{"compound": "the Σ21 (111) twist grain boundary in fcc Cu", "method": "r2SCAN meta-GGA", "remark": "not checked against measurements", "work of separation [J/m²]": 2.76}
{"compound": "Σ51 (117)[1-10] symmetric tilt grain boundary in diamond-cubic Si", "method": "r2SCAN meta-GGA", "remark": "not checked against measurements; may depend on the cell's size", "work of separation [J/m²]": 2.38}
{"compound": "the Σ27 (115)[1-10] symmetric tilt grain boundary in fluorite CoSi2", "method": "RPBE", "remark": "not checked against measurements; may include another fault beside the boundary; a lower structure may exist", "work of separation [J/m²]": 3.08}
{"compound": "Σ21 (111) twist grain boundary in fcc Ir", "method": "RPBE", "remark": "not checked against measurements", "work of separation [J/m²]": 3.39}
{"compound": "Σ = 3 [1-10] (771)//(113) asymmetrical tilt boundary in NaCl-type MgO", "method": "HSE06 hybrid DFT", "remark": "not checked against measurements", "work of separation [J/m²]": 2.52}
{"compound": "[001] symmetric tilt GB Σ13(320) of fcc-Rh", "method": "r2SCAN meta-GGA", "remark": "not checked against measurements", "work of separation [J/m²]": 3.97}
{"compound": "W/W via interface, bcc (110) on both sides, with 3.5 F atoms/nm² at the interface", "system": "layers listed bottom to top, close-packed directions aligned", "method": "RPBE", "remark": "the same calculation in r2SCAN missed its lab check; an idealized interface; the parted faces rebuild", "work of separation (at the weakest cut) [J/m²]": 3.82}
{"compound": "Ru(0001)/O/Ru(0001) sandwich (hcp Ru, 15.8 O atoms per nm²)", "system": "layers listed bottom to top, close-packed directions aligned", "method": "RPBE", "remark": "the same calculation in r2SCAN missed its lab check; an idealized interface; a small or negative work is unsure", "work of separation (at the weakest cut) [J/m²]": 0.10}
{"compound": "Σ11 (441)/(-2-25)[1-10] asymmetric tilt grain boundary in bcc Ta", "method": "r2SCAN meta-GGA", "remark": "not checked against measurements; may depend on the cell's size", "work of separation [J/m²]": 4.22}
{"compound": "the Σ3 (552)/(112)[1-10] asymmetric tilt grain boundary in CsCl-type NiAl", "method": "r2SCAN meta-GGA", "remark": "not checked against measurements; a lower structure may exist; the cut leaves faces that lie above the crystal's plain ones", "work of separation [J/m²]": 3.75}
{"compound": "high-angle Σ5 (210)[001] symmetric tilt GB of fcc Al", "method": "r2SCAN meta-GGA", "remark": "not checked against measurements", "work of separation [J/m²]": 1.67}
{"compound": "(107)[010] symmetric tilt boundary of C11b-MoSi2", "method": "r2SCAN meta-GGA", "remark": "not checked against measurements", "work of separation [J/m²]": 2.98}
{"compound": "(31-42) TB in h.c.p. Zr", "method": "r2SCAN meta-GGA", "remark": "not checked against measurements; r2SCAN puts another bulk phase lower; may depend on the cell's size; the boundary is a wide layer", "work of separation [J/m²]": 2.99}
{"compound": "asymmetric Σ3 (110)/(114) [1-10] tilt boundary in diamond-cubic germanium", "method": "HSE06 hybrid DFT", "remark": "not checked against measurements; may depend on the cell's size", "work of separation [J/m²]": 1.86}
{"compound": "Σ5 (001) twist grain boundary in L12 Al3Sc", "method": "DFT (PBEsol)", "remark": "not checked against measurements; the cut leaves faces that lie above the crystal's plain ones", "work of separation [J/m²]": 2.28}
{"compound": "twin boundary on (10-11) in WC-type TaN", "method": "r2SCAN meta-GGA", "remark": "not checked against measurements", "work of separation [J/m²]": 4.86}
{"compound": "Σ19 (532)[-111] symmetric tilt grain boundary in fcc Au", "method": "DFT (PBEsol)", "remark": "not checked against measurements", "work of separation [J/m²]": 1.87}
{"compound": "Mo/Mo via interface, bcc (110) on both sides, with 7.1 Cl atoms/nm² at the interface", "system": "layers listed bottom to top, close-packed directions aligned", "method": "RPBE", "remark": "the same calculation in r2SCAN missed its lab check; an idealized interface", "work of separation (at the weakest cut) [J/m²]": 0.74}
{"compound": "the (122) twin boundary in monoclinic HfO2", "method": "r2SCAN meta-GGA", "remark": "not checked against measurements; the cut leaves faces that lie above the crystal's plain ones", "work of separation [J/m²]": 2.33}
{"compound": "β-Sn (211) twin boundary", "method": "r2SCAN meta-GGA", "remark": "not checked against measurements; r2SCAN puts another bulk phase lower; a lower structure may exist; the work of separation may be too high; the cut leaves faces that lie above the crystal's plain ones; may depend on the cell's size", "work of separation [J/m²]": 0.94}
{"compound": "the (21-33) twin boundary in hcp Re", "method": "r2SCAN meta-GGA", "remark": "not checked against measurements", "work of separation [J/m²]": 5.93}
{"compound": "Σ7 (321) twin boundary in B20 CoSi", "method": "DFT (PBEsol)", "remark": "not checked against measurements", "work of separation [J/m²]": 3.86}
{"compound": "the (02-21) twin boundary in corundum Al2O3", "method": "DFT (PBEsol)", "remark": "not checked against measurements", "work of separation [J/m²]": 2.77}
{"compound": "Σ99 (771)[1-10] symmetric tilt grain boundary in rock-salt TiN", "method": "RPBE", "remark": "not checked against measurements; a lower structure may exist", "work of separation [J/m²]": 2.06}
{"compound": "(211) TB in C54 TiSi2", "system": "a shortest, c longest", "method": "r2SCAN meta-GGA", "remark": "not checked against measurements", "work of separation [J/m²]": 2.35}
{"compound": "Σ21 (541)[-111] symmetric tilt grain boundary in bcc Nb", "method": "r2SCAN meta-GGA", "remark": "not checked against measurements; may depend on the cell's size", "work of separation [J/m²]": 3.83}
{"compound": "Σ3 (44-5)/(-2-27)[1-10] ATGB in CsCl-type RhAl", "method": "r2SCAN meta-GGA", "remark": "not checked against measurements", "work of separation [J/m²]": 3.84}
{"compound": "(21-32) TB in h.c.p. Ti", "method": "DFT (PBEsol)", "remark": "not checked against measurements; may depend on the cell's size", "work of separation [J/m²]": 3.80}
{"compound": "Σ15 (5-12)[11-2] symmetric tilt grain boundary in fluorite NiSi2", "method": "DFT (PBEsol)", "remark": "not checked against measurements", "work of separation [J/m²]": 2.30}
{"compound": "rutile TiO2 (302)[010] symmetric tilt grain boundary", "method": "HSE06 hybrid DFT", "remark": "not checked against measurements; may depend on the cell's size; a lower structure may exist; the boundary is a wide layer", "work of separation [J/m²]": 1.27}